Simulation summary

an adsorbed zinc cluster of 5 atoms on clean NiAl(110) (lowest-energy structure found, unreacted with the surface) was studied in RPBE (remark: the same calculation in r2SCAN+rVV10 missed its lab check; the flat form isn't level), where its energy released per atom when isolated adatoms aggregate into the cluster (positive if exothermic) equals 0.14 eV, its energy per atom relative to the bulk metal equals -0.06 eV, its E_b/n relative to isolated gas-phase atoms (positive = bound) equals 0.80 eV and its fragmentation energy, N → 3 + 2 atoms, both fragments adsorbed equals 0.40 eV. Within GGA-PBEsol, an adsorbed tungsten cluster of 2 atoms on clean GaN(10-10) (lowest-energy structure found, unreacted with the surface) (remark: the same calculation in r2SCAN+rVV10 missed its lab check; the intact adatom is only metastable; rests on an intact structure that is metastable against reacting with the surface) is found to have an energy released per atom when isolated adatoms aggregate into the cluster (positive if exothermic) of 0.75 eV and an energy required to detach a single atom from the cluster onto the bare surface as an isolated adatom of 1.50 eV.